| compound | symmetry | system | method | remark | result |
|---|---|---|---|---|---|
| gaseous GeMe(NMe2) | - | name: (dimethylamido)(methyl)germanium | r2SCAN-D4//ωB97X-D3(BJ) | not checked against measurements | vertical ionization energy 8.07 eV; adiabatic ionization energy 7.70 eV; adiabatic electron affinity 0.21 eV; anion vertical detachment energy 0.54 eV |
| CuAl2 | I4/mcm | free-standing 1.72 nm diameter [001] nanowire, 78 atoms per repeat, as Al52Cu26 | r2SCAN | - | mean change in bond length on relaxing from the ideal cut -0.8 %; largest distance between nuclei across the wire 15.9 Å |
| the gas-phase dissociative electron attachment e⁻ + SiEt2Cl2 → SiEt2Cl + Cl⁻ | - | - | ωB97M-V//ωB97X-D3(BJ) | not checked against measurements | thermochemical threshold energy at 0 K 1.47 eV |
| gas-phase protolysis Rh(C2H4)2Cp + CH3OH → Rh(C2H4)2(CH3O) + CpH | - | - | r2SCAN-D4//ωB97X-D3(BJ) | the same calculation in ωB97M-V missed its lab check on transition metals' reaction enthalpies | reaction enthalpy at 298 K 153.3 kJ/mol |
| gas-phase ion-pair formation e⁻ + PH2Me → PHMe⁺ + H⁻ + e⁻ | - | - | B2GP-PLYP-D3(BJ)//ωB97X-D3(BJ) | not checked against measurements | thermochemical threshold energy at 0 K 11.51 eV |
| rutile TiO2 with 1 Al for Ti and 1 Ta for Ti in 8 formula units | - | lowest arrangement found, (110) film at +2% biaxial strain, space group P1, the ideal rutile cell's axes a ≤ b | LDA | not checked against measurements; for one orientation of the dopants; the cell is polar, so this may be a frozen ferroelectric's response; undoped rutile TiO2 comes out much too soft; includes local shifts around the defects | ionic polarization from formal charges 12.2 μC/cm² |
| Si(100)-(2×1) with the dangling bond of every dimer atom saturated by one H | - | N atom (in C6H18N3Sn; bonded to 2 C and Sn; one of 3 alike) of reacted Sn(NMe2)4 (split into C6H18N3Sn (on Si) and C2H6N (on Si)), at a coverage of 0.85/nm² | PBEsol ΔSCF on r2SCAN+rVV10 geometries | its lab check passed, but had no case like this; other products may be lower | core-level N 1s binding energy (from the vacuum level of the adsorbate-free surface, calibrated to one measured line) 402.46 eV |
| Si vacancy with added 2 H near the interface of SiO2 on the polar faces of 4H-SiC | - | distance from interface 1 3.2 Å, within 4H-SiC, (0001) Si-face in contact with SiO2 | TASK | one site in one model; a broken-symmetry spin state; the same calculation in HSE06 missed its lab check | transition level above valence band of 4H-SiC (0/-1) 1.07 eV |